{"compound": "Al2NP", "space_group": "P3m1", "method": "MACE-MPA-0 (machine-learned potential)", "volume per atom [Å^3/atom]": 15}